Within r2SCAN-D4//ωB97X-D3(BJ), the gas-phase dissociative ionization e⁻ + Sb(vinyl)2 → Sb(vinyl)⁺ + C2H3 + 2 e⁻ (remark: not checked against measurements) is found to have a thermodynamic threshold energy at 0 K of 10.50 eV.